DFT results

crystal	symmetry	theory	remark	electron effective mass [electron masses]
monoclinic In3P2As	Cc	PBEsol	doubtful: the gap is so narrow that the bands may be inverted	0.02
monoclinic BiSb3S8	Cm	rev-vdW-DF2	-	0.33
monoclinic LaInZnTe3	P2_1/m	TM	-	0.24
monoclinic Zn3STeSe	Cc	PBEsol	-	0.11
cubic Ca2ScSbO6	Fm-3m	PBEsol	-	0.39
Ca2CdO3	Immm	LDA	-	0.33
rhombohedral Rb3K2CuP2	R-3m	optB88-vdW	-	0.22
monoclinic ordered Na2AlScTe2.5Se1.5	Cm	PBEsol	doubtful: the gap is so narrow that the bands may be inverted	1.33
rhombohedral Na2ScO6I	R-3	LDA	-	0.74
orthorhombic Ag2SnSeTe2	Cmc2_1	HSE06	-	0.08
A-site-ordered perovskite YMn3Al4O12	-	PBEsol	not the ground state	1.63
tetragonal ordered KNa0.5Li0.5Te	P-4m2	PBEsol	-	0.22
orthorhombic ordered Zn0.75Hg0.25S0.75Te0.25	Amm2	r2SCAN	-	0.13
monoclinic ordered SnS0.5Se1.5	Cm	LDA	doubtful	0.57
orthorhombic ordered Zn0.125Cd0.875S0.25Se0.5Te0.25	Imm2	r2SCAN	-	0.10
MgZnSi2Sb2As2	C2	r2SCAN+SOC	doubtful	0.17
rhombohedral HfZrTiS3Se3	R3	MS2	-	0.63
monoclinic KCdFBrCl	Pm	PBEsol	-	0.44
trigonal ordered Cs1.5Rb0.5K0.5Na0.5As	P3m1	r2SCAN	-	0.17
monoclinic RhAsP	P2_1/c	SCAN+rVV10	doubtful	1.72
monoclinic ordered W0.5Mo0.5O3	Pm	r2SCAN+rVV10	doubtful	0.82
triclinic AgAu3Hg4Se3S	P1	r2SCAN	doubtful: it relaxed to a cell whose proportions differ from the given one's by over 8%	0.26
monoclinic ordered Mg0.2Zn0.2Cd0.6S0.2Te0.8	Cc	PBEsol	doubtful: it relaxed to a cell whose proportions differ from the given one's by over 8%	0.09
trigonal SnPt3S8	P-3m1	r2SCAN+D3(BJ)	-	0.45